Computed values

According to mBEEF, the (010) surface of In2GaP2Sb (space group Imm2) (6.3 Å film) (remark: doubtful: it includes the strain energy of another functional's geometry) has a specific surface energy of 0.68 J m-2. At the r²SCAN level, tetragonal Fe2CoNi9 (space group P4/mmm) shows a mean density of states in a window of roughly ±0.4 eV centred on E_F of 0.772 states/eV per atom, a spin polarization ratio near the Fermi energy of -65.36 % and a largest on-site spin moment of 3.194 μ_B. According to r2SCAN+rVV10, hexagonal LaScCu4(10-10) (space group P6/mmm) (3.7-Å-thick slab) has a specific surface energy of 1.76 J m-2. At the vdW-DF3-opt1 level, a neutral Si vacancy (next to 1 Ge, 3 Hf, 4 Si and 2 Ti) in Hf2Ti2GeSi7 (space group C2) (24-atom cell) shows a mean density of states in a window of roughly ±0.4 eV centred on E_F of 0.478 states/eV per atom.